First-principles data

We ran HSE06 with spin-orbit coupling where it matters, at 300 K on Zn₂Al₂Te₅ (space group No. 5) (carriers: holes) and found that its HSE06 hole DOS mass is 0.48 m₀.

We ran PET-MAD corrected by r2SCAN+U, by classical dynamics on BaPb2F6 (space group Pnma) (remark: an upper limit) and found that its log₁₀ D*_F (800 K, perfect crystal, MD with DFT-corrected potential, value or upper limit) is -7.61 cm²/s and its log σ_ion (or upper bound) for F in the ideal lattice at T = 800 K is -2.67 log₁₀ of S/cm.

We ran r2SCAN+rVV10 on ordered CdSe₀.₂₅S₀.₇₅ (space group No. 31) and found that its shear modulus G is 15 GPa and its Young's modulus (Y) is 42 GPa.

When KNa2PO4 (space group I-42m) is calculated with hybrid DFT (HSE06), the calculated minimum direct energy gap is 6.39 eV.

When the (100) face of Nb₃GaSi₅ (space group No. 5) is calculated with DFT (r2SCAN), the surface energy γ is 2.11 J m⁻².

Experiment gives Gd2O3 (bixbyite, Ia-3) a band gap of 5.3 eV. We ran hybrid DFT (HSE06) on Gd₂O₃ (space group No. 166) and found that its calculated bandgap is 5.00 eV.

We ran DFT (PBEsol) on ThNb₂C₃ (space group No. 71) and found that its surface energy γ of the lowest-energy face in its most stable termination is 1.81 J m⁻².

When TaRe (space group Pm-3m) is calculated with r2SCAN+rVV10, the crystallographic density Dx is 18.98 g/cm³, the E_coh is 8.68 eV/atom and the DOS(EF) is 0.207 per eV per atom.

When Mg₂MoB₄ (space group No. 166) is calculated with DFT (LDA), the shear modulus G is 108 GPa and the Young's modulus (Y) is 264 GPa.

We ran DFT (r2SCAN) on Ce₄PtO₉ (space group No. 69) and found that its shear modulus G is 70 GPa and its Young's modulus (Y) is 187 GPa.

When Cs₁₆Ag₇Bi₈RhCl₄₈ (space group No. 225) is calculated with HSEsol, the formation energy from the elements is -1.45 eV/atom.

We ran DFT (r2SCAN) on Hf₁₄Ru₂₀Ga₁₁ (space group No. 87) and found that its formation energy from the elements is -0.72 eV/atom.

We ran hybrid DFT (HSE06) on K₂NiTe₂ (space group No. 71) and found that its calculated minimum direct energy gap is 2.24 eV and its calculated band gap including spin-orbit coupling is 1.16 eV.

When V₃(PO₄)₂ (space group No. 29) is calculated with r2SCAN+U (remark: the magnetic order is undecided), the magnetization M is 0.23 μ_B/atom.

When Ba4P2S (space group Pnma) is calculated with r2SCAN+rVV10, the V/N is 35.0 A^3/atom.

We ran DFT (r2SCAN) on the (101̄) face of LiCd₂AlSiP₄ (space group No. 5) (remark: may be polar) and found that its surface energy γ is 0.78 J m⁻².

When HfZrSe (space group P4/nmm) is calculated with DFT (r2SCAN), the V/N is 21.0 A^3/atom.

When LiCu₅Mg₃Zn₄Al₄Se₁₆ (space group No. 1) is calculated with DD-r2SCANH with spin-orbit coupling, the calculated bandgap is 2.23 eV.

When MgBeS₂ (space group No. 122) is calculated with DFT (r2SCAN), the formation energy from the elements is -1.39 eV/atom.

We ran DFT (r2SCAN) on a neutral V_Pt center in Pt₅Ga₃ (space group No. 51) and found that its net moment change per monovacancy (ΔM_vac) is 0.00 Bohr magnetons.

When the (10-10) surface of SrPt3Al2 (space group P6/mmm) is calculated with DFT (r2SCAN), the surface energy γ is 1.51 J m⁻².

We ran band alignment in G0W0 (on r2SCAN's bands) on the (0001) face of α-Sb₂Te₃ and found that its G₀W₀ ionisation potential (IP) is 5.19 eV and its depth of the G0W0 conduction band minimum below the vacuum level at the most stable surface is 4.69 eV.

We ran DFT (r2SCAN) on ScAl (space group No. 99) and found that its V/N is 19.3 A^3/atom.

When LaPrSn₆ (space group No. 123) is calculated with DFT (r2SCAN), the V/N is 27.4 A^3/atom.

When BiGe₅Se₆ (space group No. 11) is calculated with rev-vdW-DF2, the V/N is 24.1 A^3/atom.

We ran r2SCAN+U on CoV₃O₉ (space group No. 15) and found that its formation energy from the elements is -2.05 eV/atom.

We ran DFT (r2SCAN) on BaPd₂Zn₉ (space group No. 141) and found that its formation energy from the elements is -0.35 eV/atom.

We ran r2SCAN+D4 on ScTe₃ (space group No. 164) and found that its magnetization M is 0.00 μ_B/atom.

We ran DFT (r2SCAN) on Zr₃Ni₂Zn (space group No. 123) and found that its magnetization M is 0.00 μ_B/atom.

When Cu₇Zr₁₆N₁₆Se₁₂ (space group No. 6) is calculated with DFT (r2SCAN), the compression modulus is 142 GPa.

We ran r2SCAN+U on NaSr₃₉Cu₁₅ThO₆₄ (space group No. 1) and found that its V/N is 14.2 A^3/atom.

When the (100) face of Zn₂Sn₃Ta₂O₁₃ (space group No. 2) is calculated with DFT (r2SCAN), the surface energy γ is 0.75 J m⁻².